DFT results

Ag5Al3, (100) film, about 9 Å thick ({103} on the underlying tetragonal axes), with Cu for the outermost Ag; DFT (LDA); mean density of states in a window of roughly ±0.2 eV centred on EF 0.322 states/eV per atom